Simulation summary

Mo3WS4Se4 (P1)
functional: r2SCAN+rVV10
enthalpy of mixing ΔH_mix from the Cm end members MoSSe and WSSe: -1.73 meV per atom